Computed values

r2SCAN+U gives FeVO$_{3}$ (R32) a volume of 10.2 Å³ per atom.